Computed values

| formula | space group | case | theory | remark | result |
|---|---|---|---|---|---|
| (110) tetragonal RbKCdO2 surface | #107 | 5.6 Å film | SevenNet-l3i5 (machine-learned potential) | - | surface energy γ 0.13 J m-2 |
| cubic Mg3Co4Si4 | #217 | - | DFT (LDA) | - | D(E) averaged from about 0.4 eV below to about 0.4 eV above EF 0.416 states/eV per atom |
| monoclinic Hf2NbTe6 | #12 | two-dimensional (2D) nanosheet, 1 layer | r2SCAN+D3(BJ) | - | mean nearest-neighbor separation 2.846 Å; distance between the outermost atomic planes 3.583 Å; a 3.868 Å; b 20.11 Å |
| cubic Ru3Sn7 | #229 | Fe_Sn (7-fold site), 1 in 28 | HSE12s | doubtful | total spin moment ms of the cell 4 μ_B |
| (001) monoclinic SrY2Ni4Ga2 surface | #12 | 7.8 Å film | vdW-DF2 | - | electron work function 3.44 eV |
| (11-20) rhombohedral Sc2TeS surface | #160 | 7.5 Å film | DFT-r2SCAN | - | surface energy γ 0.97 J m-2 |
| Ag2HgGeSSe3 | Cm | - | WC | doubtful: it includes the strain energy of another functional's geometry | formation energy from the elements -0.17 eV per atom |
| triclinic Cd2Zn5Te7 | #1 | Al_Zn (site 2 of 5), 1 in 10 | DFT-HSE06 | - | computed largest Eg near the Fermi energy 1.741 eV; computed E_LUMO − E_HOMO 0.000 eV |
| monoclinic CaY2Se4 | #10 | P_Se (5-fold site), 1 in 16 | r2SCAN+rVV10 | doubtful: it includes the strain energy of another functional's geometry | substitutional energy 2.77 eV |
| Rb3FeO3 | C2/m | In substituting for Fe, 1 in 4 | DFT-HSE06 | - | computed largest Eg near the Fermi energy 3.056 eV; computed E_LUMO − E_HOMO 3.056 eV; total spin moment ms of the cell 5 μ_B; maximum local spin moment 3.868 μ_B |
| rhombohedral YNi4Ga2Al | #166 | - | DFT-HSE06 | - | D(E) averaged from about 0.2 eV below to about 0.2 eV above EF 0.328 states/eV per atom |
| (10-10) hexagonal Mg2IrAl3 surface | #194 | 4.5 Å film | r2SCAN+D3(BJ)-ATM | - | surface energy γ 1.25 J m-2 |
| rhombohedral Y8GeP3Te4 | #166 | I_Te (site 1 of 2), 1 in 8 | DFT-r2SCAN | - | D(E) averaged from about 0.4 eV below to about 0.4 eV above EF 0.339 states/eV per atom |
| monoclinic zirconium(IV) oxide | #14 | Gd_Zr, 1 in 8 | MACE-MPA-0 (machine-learned potential) | - | substitutional energy 1.42 eV |
| tetragonal SrZnSbF | #129 | neutral Zn_i, 32-atom cell, from the pure elements | DFT-HSE06 | doubtful: it includes the strain energy of another functional's geometry | formation energy E_f 2.73 eV |
| rhombohedral Au4Zn | #166 | - | r2SCAN+SOC | - | D(E) averaged from about 0.2 eV below to about 0.2 eV above EF 0.289 states/eV per atom |
| monoclinic Ga4SeS3 | #12 | two-dimensional (2D) nanosheet, 2 layers | HSE06+D3 | - | computed smallest direct gap 2.922 eV |
| orthorhombic NbRu2Zn | #71 | - | r2SCAN+SOC | - | cell volume per atom 14.5 Å³ per atom |
| trigonal Rh3Ge2 | #164 | Si_Ge, 1 in 12 | optB86b-vdW | doubtful | D(E) averaged from about 0.4 eV below to about 0.4 eV above EF 0.317 states/eV per atom |
| PdTl2Cl6 | Fm-3m | - | DFT-HSE06 | - | a 9.985 Å; crystal density 4.857 g/cm³; mean nearest-neighbor separation 2.584 Å; minimum atomic pair distance r_min 2.312 Å |
| rhombohedral InSbTe2 | #166 | Bi_Te, 25% Bi | DFT-r2SCAN | - | a 4.391 Å; cell length c 23.32 Å; avg. dopant–NN distance (6 neighbors) 3.210 Å; ΔV_atom/V_atom 1.175 % |
| KAuI4 | P21/c | neutral K vacancy, 24-atom cell | DFT-r2SCAN | - | average outward breathing displacement of the defect's nearest neighbours -0.057 Å; displacement d_max of the most displaced host atom 0.270 Å |
| tetragonal Ba2AuInO4 | #123 | neutral Vac_Au, 32-atom cell | DFT-r2SCAN | doubtful: the moment doesn't fit the electron count, so bands are partly filled on this k-mesh | total spin moment ms of the cell 0.778 μ_B; maximum local spin moment 0.165 μ_B |
| cubic Cs2NaAlF6 | #225 | neutral Vac_Al, 40-atom cell | mTASK | - | total spin moment ms of the cell 2.999 μ_B; maximum local spin moment 0.366 μ_B |